First-principles data

Compound	Case	Functional	Remark	Result
Ru(0001) fully covered with fcc-site H	C atom (in a molecule with no bond to the surface; bonded to 3 H and In; one of 3 alike) of intact adsorbed InMe3, adsorbate coverage of 0.99 per nm²	r²SCAN ΔSCF on r²SCAN+rVV10 geometries	not checked against measurements	work-function-corrected C 1s BE shift (adsorbate-free surface Φ added) relative to C coordinated to 3 H and one In in trimethylindium (TMI) vapor -1.70 eV; initial-state part of the C 1s shift (relative to C bonded to 3 H and In in gaseous InMe3, after adding the adsorbate-free surface's work function) 0.05 eV; final-state (screening) part of the C 1s shift (relative to C bonded to 3 H and In in gaseous InMe3, after adding the adsorbate-free surface's work function) -1.75 eV
bare, unpassivated (-111) surface of the monoclinic polymorph of ZrO2	C atom (in C4H9S; bonded to 2 H and 2 C; 2.5 Å above the adsorbate-free surface's top heavy atom) of reacted BuSH (split into C4H9S (on Zr) and H (on O)), adsorbate coverage of 0.75 per nm²	PBEsol ΔSCF on r²SCAN+rVV10 geometries	not checked against measurements; other products may be lower	core-level C 1s binding-energy shift (relative to C bonded to 2 H and 2 C in gaseous BuSH, 1.52 and 1.53 Å from its heavy neighbours) -0.84 eV
Al2O3 (amorphous, 7.2 surface F per nm²)	C atom (in CF; bonded to F, and to O and Al of the surface) of reacted CF2 (split into CF (on Al and O) and F (on Al)), adsorbate coverage of 0.90 per nm²	r²SCAN ΔSCF on r²SCAN+rVV10 geometries	not checked against measurements; one small patch, and a learned potential made the glass; the surface is metastable, as it has a lower form; other products may be lower; less sure, as electrons probably drifted into a level that the hole pulls down	C 1s chemical shift referenced to the carbon atom bonded to 2 F in the free CF2 molecule -2.36 eV; electronic relaxation part of the carbon 1s XPS shift, referenced to C attached to 2 F in CF2 vapour -2.69 eV
dried amorphous SiO2 substrate with exposed, strained silicon sites and 1.4 × 10¹⁴ free OH groups per cm²	C atom (bonded to H, 2 C and Mg; C-C 1.37 to 1.48 Å, C-Mg 2.34 Å) of intact adsorbed MgCp2, adsorbate coverage of 0.69 per nm²	PBEsol ΔSCF on r²SCAN+rVV10 geometries	not checked against measurements; one small patch, and a learned potential made the glass; the surface is metastable, as it has a lower form; partly dissociated, with a bond stretched by over 18%; at best metastable, as a reacted form is lower; less sure, as electrons probably drifted into a level that the hole pulls down	C 1s core-level shift with respect to C bound to H, 2 C and Mg in gas-phase magnesocene 0.76 eV
bare Co(0001) surface	C atom (bonded to 3 H and N; one of 6 alike) of intact adsorbed SiH(NMe2)3, adsorbate coverage of 1.19 per nm²	PBEsol ΔSCF on r²SCAN+rVV10 geometries	not checked against measurements; at best metastable, as a reacted form is lower; the hole is probably overscreened in this small cell	work-function-corrected C 1s BE shift (adsorbate-free surface Φ added) relative to C coordinated to 3 H and one N in tris(dimethylamino)silane (TDMAS) vapor -0.15 eV
SiO2/4H-SiC (polar faces, model 4)	C atom (bonded to 1 C at 1.61 Å and 3 Si at 1.89 to 1.94 Å; 1.3 Å from the defect's centre; 1.2 Å into the 4H-SiC from the interface at the Si face (0001) of 4H-SiC) at a regular C-C bond with added 2 H (charge 0; 0.6 Å into the 4H-SiC from the interface at the Si face (0001) of 4H-SiC) in a stack	HSE06 ΔSCF	atoms' shifts narrowly missed their lab check; one small model of the interface; the named bond stays whole, and another breaks	ΔE_B(C 1s) relative to the same atom in the defect-free system -0.03 eV
bare monoclinic HfO2(-111)	C atom (in C5H7O2; bonded to 3 H and C; one of 2 alike) of reacted acetylacetone (enol) (split into C5H7O2 (on Hf) and H (on O)), coverage 0.76 per nm²	r²SCAN ΔSCF on r²SCAN+rVV10 geometries	not checked against measurements; other products may be lower	ΔBE(C 1s) relative to the C bonded to 3 H and C in gaseous acacH, average of 2 such atoms -0.79 eV; initial-state part of the C 1s shift (relative to C bonded to 3 H and C in gaseous Hacac, a mean over 2 such atoms) 0.40 eV; final-state (screening) part of the C 1s shift (relative to C bonded to 3 H and C in gaseous Hacac, a mean over 2 such atoms) -1.19 eV
(111) surface of iridium with 25% of its fcc hollows occupied by oxygen in a 2×2 superstructure	C atom (in C10H28N5Ta; bonded to 3 H and N; one of 9 alike) of reacted Ta(NMe2)5 (split into C10H28N5Ta (on Ir and O) and 2 × H (on Ir)), adsorbate coverage of 0.98 per nm²	r²SCAN ΔSCF on r²SCAN+rVV10 geometries	not checked against measurements; other products may be lower	C 1s binding energy plus the adsorbate-free surface's work function, minus the 1s binding energy of C bonded to 3 H and N in gas-phase Ta(NMe2)5 0.61 eV